r2SCAN gives PbSe (F-43m) a Γ-point frequency of the computational cell's topmost phonon branch of 136.8 cm⁻¹.
r2SCAN predicts that metacinnabar (mercury sulfide) has a Γ-point frequency of the computational cell's topmost phonon branch of 269.2 cm⁻¹.
r2SCAN gives orthorhombic PbSn3SeS3 (Amm2, No. 38) a Γ-point frequency of the computational cell's topmost phonon branch of 225.6 cm⁻¹.
PBEsol gives HgCd3O4 (Pmmm) a Γ-point frequency of the computational cell's topmost phonon branch of 409.9 cm⁻¹.
rVV10 gives tetragonal silicon disulfide (SiS2) (P42/nmc, No. 137) a Γ-point frequency of the computational cell's topmost phonon branch of 619.3 cm⁻¹.
r2SCAN gives orthorhombic CsPSO2 (Immm, No. 71) a Γ-point frequency of the computational cell's topmost phonon branch of 1236 cm⁻¹.
HSE06 gives rhombohedral Lu2PdZnO6 (R-3, No. 148) a Γ-point frequency of the computational cell's topmost phonon branch of 661.9 cm⁻¹.
r2SCAN gives orthorhombic Hf3In (Fmmm, No. 69) a Γ-point frequency of the computational cell's topmost phonon branch of 163.9 cm⁻¹.
PBEsol gives GaB2AlN3As (Pm) a Γ-point frequency of the computational cell's topmost phonon branch of 928.2 cm⁻¹.
rVV10 gives rhombohedral H3SI (R3m, No. 160) a Γ-point frequency of the computational cell's topmost phonon branch of 2150 cm⁻¹.
HSE06 predicts that monoclinic ordered Mg0.5Cd0.25Zn0.25Se (Cm, No. 8) has a Γ-point frequency of the computational cell's topmost phonon branch of 296.4 cm⁻¹ and a formation energy referenced to the Cm phases of Cd3ZnSe4 and Mg3ZnSe4 of 2.289 meV atom⁻¹.
GFN1-xTB (tight binding) gives monoclinic ordered In0.25Ga0.5Al0.25P0.5As0.5 (Cm, No. 8) a Γ-point frequency of the computational cell's topmost phonon branch of 393.0 cm⁻¹.